Computed values

NbW3S5Se3 (space group P3m1, #156), neutral W-site vacancy (site 3 of 3), 36-atom supercell by GAM → DOS within ~0.4 eV of E_F 0.382 states/eV per atom